First-principles data

a collision-limit estimate on PBE0-D3(BJ) run on gas-phase reaction [W(OH)5]2 → 2 W(OH)5 (remark: not checked against measurements; a ground state's spin is unsure) finished: log10 of an upper bound on the high-pressure rate constant in s⁻¹ (200 °C) = 10.3, log10 of an upper bound on the high-pressure rate constant in s⁻¹ (300 °C) = 12.1
a collision-limit estimate on ωB97M(2)//PBE0-D3(BJ) run on gas-phase reaction SiCl3(OH) → SiCl2(OH) + Cl (remark: not checked against measurements) finished: log10 of an upper bound on the high-pressure rate constant in s⁻¹ (200 °C) = -34.3, log10 of an upper bound on the high-pressure rate constant in s⁻¹ (300 °C) = -25.3, log10 of an upper bound on the high-pressure rate constant in s⁻¹ (400 °C) = -19.0
a collision-limit estimate on ωB97M(2)//PBE0-D3(BJ) run on gas-phase reaction GaH2(NEt2) → GaH(NEt2) + H (remark: not checked against measurements) finished: log10 of an upper bound on the high-pressure rate constant in s⁻¹ (200 °C) = -21.0, log10 of an upper bound on the high-pressure rate constant in s⁻¹ (300 °C) = -14.4, log10 of an upper bound on the high-pressure rate constant in s⁻¹ (400 °C) = -9.7
a collision-limit estimate on PBE0-D3(BJ) run on the gas-phase reaction Zr(iBu)(OMe)3 → Zr(OMe)3 + iBu (remark: not checked against measurements) finished: log10 of an upper bound on the high-pressure rate constant in s⁻¹ (200 °C) = -9.7, log10 of an upper bound on the high-pressure rate constant in s⁻¹ (300 °C) = -4.4, log10 of an upper bound on the high-pressure rate constant in s⁻¹ (400 °C) = -0.7
a collision-limit estimate on r²SCAN-D4//PBE0-D3(BJ) run on gas-phase reaction AsCl2(NHMe) → AsCl2 + NHMe (remark: not checked against measurements) finished: log10 of an upper bound on the high-pressure rate constant in s⁻¹ (200 °C) = -8.7, log10 of an upper bound on the high-pressure rate constant in s⁻¹ (300 °C) = -3.9, log10 of an upper bound on the high-pressure rate constant in s⁻¹ (400 °C) = -0.5
a collision-limit estimate on ωB97M-V//PBE0-D3(BJ) run on gas-phase reaction Ir(MeCp)(cod) → Ir(cod) + MeCp, cod: 1,5-cyclooctadiene (remark: not checked against measurements) finished: log10 of an upper bound on the high-pressure rate constant in s⁻¹ (200 °C) = -31.5, log10 of an upper bound on the high-pressure rate constant in s⁻¹ (300 °C) = -22.3, log10 of an upper bound on the high-pressure rate constant in s⁻¹ (400 °C) = -15.8
a collision-limit estimate on PBE0-D3(BJ) run on the gas-phase reaction Sn(allyl)Cl3 → SnCl3 + allyl (remark: not checked against measurements) finished: log10 of an upper bound on the high-pressure rate constant in s⁻¹ (200 °C) = -4.0, log10 of an upper bound on the high-pressure rate constant in s⁻¹ (300 °C) = -0.1, log10 of an upper bound on the high-pressure rate constant in s⁻¹ (400 °C) = 2.7
a collision-limit estimate on PBE0-D3(BJ) run on gas-phase reaction Zn(SH)2 → Zn(SH) + SH (remark: not checked against measurements) finished: log10 of an upper bound on the high-pressure rate constant in s⁻¹ (200 °C) = -20.4, log10 of an upper bound on the high-pressure rate constant in s⁻¹ (300 °C) = -13.8, log10 of an upper bound on the high-pressure rate constant in s⁻¹ (400 °C) = -9.1
a collision-limit estimate on PBE0-D3(BJ) run on gas-phase reaction ZnEtCl → ZnCl + Et (remark: not checked against measurements) finished: log10 of an upper bound on the high-pressure rate constant in s⁻¹ (200 °C) = -11.6, log10 of an upper bound on the high-pressure rate constant in s⁻¹ (300 °C) = -6.3, log10 of an upper bound on the high-pressure rate constant in s⁻¹ (400 °C) = -2.6
a collision-limit estimate on ωB97M-V//PBE0-D3(BJ) run on gas-phase reaction Cu(acac)(py) → Cu(acac) + pyridine, acac: acetylacetonato, py: pyridine (remark: not checked against measurements) finished: log10 of an upper bound on the high-pressure rate constant in s⁻¹ (200 °C) = 4.5, log10 of an upper bound on the high-pressure rate constant in s⁻¹ (300 °C) = 6.9, log10 of an upper bound on the high-pressure rate constant in s⁻¹ (400 °C) = 8.6
a collision-limit estimate on r²SCAN-D4//PBE0-D3(BJ) run on gas-phase reaction CoCp(C4H6) → CoCp + butadiene, C4H6: butadiene (remark: not checked against measurements) finished: log10 of an upper bound on the high-pressure rate constant in s⁻¹ (200 °C) = -13.8, log10 of an upper bound on the high-pressure rate constant in s⁻¹ (300 °C) = -7.9, log10 of an upper bound on the high-pressure rate constant in s⁻¹ (400 °C) = -3.7
a collision-limit estimate on ωB97M-V//PBE0-D3(BJ) run on gas-phase reaction Ta(NEt)(OMe)3 → Ta(NEt)(OMe)2 + OMe (remark: not checked against measurements) finished: log10 of an upper bound on the high-pressure rate constant in s⁻¹ (200 °C) = -31.6, log10 of an upper bound on the high-pressure rate constant in s⁻¹ (300 °C) = -22.6, log10 of an upper bound on the high-pressure rate constant in s⁻¹ (400 °C) = -16.3
a collision-limit estimate on ωB97M-V//PBE0-D3(BJ) run on gas-phase reaction SeHEt → SeH + Et (remark: not checked against measurements) finished: log10 of an upper bound on the high-pressure rate constant in s⁻¹ (200 °C) = -10.2, log10 of an upper bound on the high-pressure rate constant in s⁻¹ (300 °C) = -5.3, log10 of an upper bound on the high-pressure rate constant in s⁻¹ (400 °C) = -1.9
a collision-limit estimate on CCSD(T)//PBE0-D3(BJ) run on the gas-phase reaction Hf(SiH3)Cl3 → Hf(SiH3)Cl2 + Cl (remark: not checked against measurements) finished: log10 of an upper bound on the high-pressure rate constant in s⁻¹ (200 °C) = -39.9, log10 of an upper bound on the high-pressure rate constant in s⁻¹ (300 °C) = -29.8, log10 of an upper bound on the high-pressure rate constant in s⁻¹ (400 °C) = -22.7
a collision-limit estimate on r²SCAN-D4//PBE0-D3(BJ) run on gas-phase reaction MoO2Cl2 → MoO2Cl + Cl (remark: not checked against measurements) finished: log10 of an upper bound on the high-pressure rate constant in s⁻¹ (200 °C) = -29.7, log10 of an upper bound on the high-pressure rate constant in s⁻¹ (300 °C) = -21.5, log10 of an upper bound on the high-pressure rate constant in s⁻¹ (400 °C) = -15.7
a collision-limit estimate on CCSD(T)//PBE0-D3(BJ) run on gas-phase reaction [ZnEtCl]2 → 2 ZnEtCl (remark: not checked against measurements) finished: log10 of an upper bound on the high-pressure rate constant in s⁻¹ (200 °C) = 10.2, log10 of an upper bound on the high-pressure rate constant in s⁻¹ (300 °C) = 11.6, log10 of an upper bound on the high-pressure rate constant in s⁻¹ (400 °C) = 12.6
a collision-limit estimate on PBE0-D3(BJ) run on gas-phase reaction Cr(C6H6)(CO)3 → Cr(CO)3 + C6H6 (remark: not checked against measurements; a ground state's spin is unsure) finished: log10 of an upper bound on the high-pressure rate constant in s⁻¹ (200 °C) = -7.7, log10 of an upper bound on the high-pressure rate constant in s⁻¹ (300 °C) = -2.7, log10 of an upper bound on the high-pressure rate constant in s⁻¹ (400 °C) = 0.9
a collision-limit estimate on ωB97M-V//PBE0-D3(BJ) run on gas-phase reaction Cr(CO)5(NMe3) → Cr(CO)4(NMe3) + CO (remark: not checked against measurements) finished: log10 of an upper bound on the high-pressure rate constant in s⁻¹ (200 °C) = 4.7, log10 of an upper bound on the high-pressure rate constant in s⁻¹ (300 °C) = 7.2, log10 of an upper bound on the high-pressure rate constant in s⁻¹ (400 °C) = 9.0
a collision-limit estimate on PBE0-D3(BJ) run on gas-phase reaction [Zr(SMe)4]2 → 2 Zr(SMe)4 (remark: not checked against measurements) finished: log10 of an upper bound on the high-pressure rate constant in s⁻¹ (200 °C) = 0.9, log10 of an upper bound on the high-pressure rate constant in s⁻¹ (300 °C) = 4.4, log10 of an upper bound on the high-pressure rate constant in s⁻¹ (400 °C) = 6.9
a collision-limit estimate on r²SCAN-D4//PBE0-D3(BJ) run on gas-phase reaction Cr(C2H4)(CO)5 → Cr(CO)5 + C2H4 (remark: not checked against measurements) finished: log10 of an upper bound on the high-pressure rate constant in s⁻¹ (200 °C) = 5.2, log10 of an upper bound on the high-pressure rate constant in s⁻¹ (300 °C) = 7.4, log10 of an upper bound on the high-pressure rate constant in s⁻¹ (400 °C) = 9.0
a collision-limit estimate on ωB97M(2)//PBE0-D3(BJ) run on the gas-phase reaction SnF4(thf) → SnF4 + THF, thf: tetrahydrofuran (remark: not checked against measurements) finished: log10 of an upper bound on the high-pressure rate constant in s⁻¹ (200 °C) = 6.7, log10 of an upper bound on the high-pressure rate constant in s⁻¹ (300 °C) = 8.7, log10 of an upper bound on the high-pressure rate constant in s⁻¹ (400 °C) = 10.0
a collision-limit estimate on PBE0-D3(BJ) run on gas-phase reaction Ba(thd)2 → Ba(thd) + thd, thd: 2,2,6,6-tetramethyl-3,5-heptanedionato (remark: not checked against measurements) finished: log10 of an upper bound on the high-pressure rate constant in s⁻¹ (200 °C) = -30.7, log10 of an upper bound on the high-pressure rate constant in s⁻¹ (300 °C) = -21.6, log10 of an upper bound on the high-pressure rate constant in s⁻¹ (400 °C) = -15.2
a collision-limit estimate on r²SCAN-D4//PBE0-D3(BJ) run on gas-phase reaction ZnMe(iBu) → ZnMe + iBu (remark: not checked against measurements) finished: log10 of an upper bound on the high-pressure rate constant in s⁻¹ (200 °C) = -10.9, log10 of an upper bound on the high-pressure rate constant in s⁻¹ (300 °C) = -5.7, log10 of an upper bound on the high-pressure rate constant in s⁻¹ (400 °C) = -2.0
a collision-limit estimate on ωB97M(2)//PBE0-D3(BJ) run on gas-phase reaction Mg(nPr)2 → Mg(nPr) + nPr (remark: not checked against measurements) finished: log10 of an upper bound on the high-pressure rate constant in s⁻¹ (200 °C) = -6.6, log10 of an upper bound on the high-pressure rate constant in s⁻¹ (300 °C) = -1.9, log10 of an upper bound on the high-pressure rate constant in s⁻¹ (400 °C) = 1.4